LaRhAl4Ge2 (P4/mmm) by r²SCAN → C11 171 GPa, C12 69.1 GPa, C13 63.2 GPa, C33 168 GPa, C44 62.4 GPa, C66 34.1 GPa